Simulation summary

Task: estimate the DFT (r2SCAN) result for Au2NiCa8 [C2/m].
Answer: states at the Fermi level 0.74 per eV per atom